Simulation summary

When Al3PSb2 (I-4m2, No. 119) (P = 1.5 GPa) is calculated with LAK, the volume per atom is 26.5 Å³ per atom.